When BaGd2Th2O8 (space group R-3m) is calculated with r2SCAN meta-GGA, the volume per atom is 15.5 Å^3/atom.

We ran HSE06 hybrid DFT on rhombohedral CuAsCl (space group #166) and found that its computed band gap is 0.81 eV.

When Cs2NaI (space group R-3m) is calculated with DFT (PBE), the volume per atom is 71.1 Å^3/atom.

When orthorhombic Zn2AlSi2N5 (space group #20) is calculated with DFT (PBE), the magnetic moment per atom is 0.00 μB per atom.

We ran r2SCAN meta-GGA on Ba2CoFeO5 (space group Pma2) and found that its largest atom-resolved magnetic moment is 3.21 Bohr magnetons, its magnetization is 0.00 T, its abs(P(E_F)) is 0.0 % and its min(E_non-FM) − E_FM is -119.1 meV per magnetic atom.

We ran a learned potential, on a structure that the potential relaxed and DFT didn't on orthorhombic Li3CrN3 (space group #20) and found that its MLIP-relaxed volume (no DFT relaxation) is 10.00 Å^3/atom, its MLIP formation energy (MLIP-relaxed structure, no DFT relaxation) is -0.458 eV/atom and its MLIP energy above competing phases (MLIP-relaxed structure, no DFT relaxation) is 160 meV per atom.

We ran r2SCAN meta-GGA on cubic PdAl2 (space group #225) and found that its theoretical density is 5.18 g cm⁻³, its formation energy ΔE_cp relative to the most competing phases is 39 meV per atom, its cohesive energy is 4.39 eV/atom and its D(E_F) is 0.37 per eV per atom.

We ran r2SCAN+U on triclinic LiV3O6 (space group #1) and found that its volume per atom is 9.7 Å^3/atom.

We ran r2SCAN meta-GGA on trigonal LaNpIr3In (space group #164) and found that its computed band gap is 0.00 eV.

We ran r2SCAN, harmonic on BeB2O4 (space group Cc) and found that its lowest Γ-point optical phonon frequency (r2SCAN, negative if imaginary) is 229 cm-1, its highest Γ-point phonon frequency without LO-TO splitting (r2SCAN) is 1235 cm-1, its lowest wavenumber of the cell-doubling phonons calculated with r2SCAN (negative if imaginary) is 167 cm-1, its r2SCAN imaginary soft-mode frequency (most negative value, 0 if none) is 0 cm-1, its highest phonon frequency calculated with r2SCAN is 1314 cm-1 and its r2SCAN phonon frequency averaged over all modes is 703 cm-1.

We ran r2SCAN+U+rVV10 on monoclinic K3Fe2Br2Cl7 (space group #12) and found that its largest atom-resolved magnetic moment is 3.93 Bohr magnetons, its magnetization is 0.00 T and its min(E_non-FM) − E_FM is -103 meV per magnetic atom.

We ran r2SCAN+U on monoclinic Na3MnCl6 (space group #14) (remark: the magnetic order is undecided) and found that its magnetic moment per atom is 0.40 μB per atom.

We ran r2SCAN+rVV10 on Cs2AgHgCl6 (space group I4/mmm) and found that its heat of formation is -1.45 eV/atom.

We ran r2SCAN+U on monoclinic NaV2SiO6 (space group #5) and found that its theoretical density is 3.61 g cm⁻³.

When cubic HfOS (hafnium oxysulfide) (space group #198) is calculated with r2SCAN meta-GGA, the theoretical density is 8.21 g cm⁻³, the formation energy ΔE_cp relative to the most competing phases is -4 meV per atom and the cohesive energy is 6.86 eV/atom.

We ran HSE06 hybrid DFT on cubic Rb2CaMgI6 (space group #225) and found that its computed band gap is 3.72 eV.